First-principles data

HSE06+BSE run on ordered YGa₂Sc₀.₅Al₀.₅N₄ (space group No. 38) finished: reflectance at 589 nm = 19.88 %, refractive index at 589 nm = 2.609
PBEsol run on magnesium tin antimonide (MgSn₂Sb₂) (space group No. 166), on the lattice of MgSn2As2 finished: elastic constant C33 = 110.4 GPa, elastic constant C44 = 63.71 GPa, Poisson's ratio (Hill average) = 0.338, longitudinal speed of sound in a polycrystal = 4.444 km/s, transverse speed of sound in a polycrystal = 2.201 km/s, elastic Debye temperature = 256.4 K
LDA run on niobium chromium molybdenum boride (Nb₄CrMoB₄) (space group No. 83) finished: volume = 11 Å³ per atom
SOGGA11 run on niobium vanadium boride (Nb₄VB₆) (space group No. 65) finished: computed band gap = 0.0 eV